crystal, space group, functional, avg. NN distance at the Tl site (12 neighbors) [angstrom]
TlAu₃S₂, C2/m, DFT-PBE, 3.610